YbGeF₇ (No. 4); r2SCAN meta-GGA; 5d-projected electron count per Yb site in the occupied bands: 0.9; normalized first moment of the occupied Yb 5d projected density of states about the VBM: -3.66 eV; 4f-projected electron count per Yb site in the occupied bands: 13; normalized first moment of the occupied Yb 4f projected density of states about the VBM: -1.07 eV; 4s-projected electron count per Ge site in the occupied bands: 0.5; normalized first moment of the occupied Ge 4s projected density of states about the VBM: -8.15 eV
La3Ga5SnO14 (P321); r2SCAN meta-GGA; 2p-projected electron count per O site in the occupied bands: 4.9; normalized first moment of the occupied O 2p projected density of states about the VBM: -1.68 eV
NiCoMnSe₃ (nickel cobalt manganese selenide) (No. 11); r2SCAN+rVV10; 3d-projected electron count per Ni site in the occupied bands: 8.8; centroid of the occupied Ni 3d PDOS (EF = 0): -2.28 eV; 3d-projected electron count per Co site in the occupied bands: 7.7; centroid of the occupied Co 3d PDOS (EF = 0): -2.52 eV; 3d-projected electron count per Mn site in the occupied bands: 5.5; centroid of the occupied Mn 3d PDOS (EF = 0): -3.19 eV
Sr2Ir3O9 (I23); r2SCAN meta-GGA; 5d-projected electron count per Ir site in the occupied bands: 6.5; centroid of the occupied Ir 5d PDOS (EF = 0): -4.65 eV; 2p-projected electron count per O site in the occupied bands: 4.9; centroid of the occupied O 2p PDOS (EF = 0): -4.14 eV
Ba3Sr5MnTi7O24 (Cm); r2SCAN+U; 5p-projected electron count per Ba site in the occupied bands: 5.9; normalized first moment of the occupied Ba 5p projected density of states about the VBM: -10.12 eV; 3d-projected electron count per Mn site in the occupied bands: 4.8; normalized first moment of the occupied Mn 3d projected density of states about the VBM: -4.04 eV; 3d-projected electron count per Ti site in the occupied bands: 1.9; normalized first moment of the occupied Ti 3d projected density of states about the VBM: -3.24 eV
YMnCuGe₂ (yttrium manganese copper germanide) (No. 119); r2SCAN meta-GGA; 4d-projected electron count per Y site in the occupied bands: 2.1; centroid of the occupied Y 4d PDOS (EF = 0): -2.80 eV; 3d-projected electron count per Mn site in the occupied bands: 5.7; centroid of the occupied Mn 3d PDOS (EF = 0): -3.06 eV; 3d-projected electron count per Cu site in the occupied bands: 9.7; centroid of the occupied Cu 3d PDOS (EF = 0): -3.54 eV
Cs₂Cu₃SnF₁₂ (cesium copper tin fluoride) (No. 14); r2SCAN+U; 5p-projected electron count per Cs site in the occupied bands: 6.0; normalized first moment of the occupied Cs 5p projected density of states about the VBM: -5.53 eV; 3d-projected electron count per Cu site in the occupied bands: 9.1; normalized first moment of the occupied Cu 3d projected density of states about the VBM: -2.42 eV; 5s-projected electron count per Sn site in the occupied bands: 0.5; normalized first moment of the occupied Sn 5s projected density of states about the VBM: -6.78 eV
La3Pt7B2 (R-3m); r2SCAN meta-GGA; 2p-projected electron count per B site in the occupied bands: 2.5; centroid of the occupied B 2p PDOS (EF = 0): -5.32 eV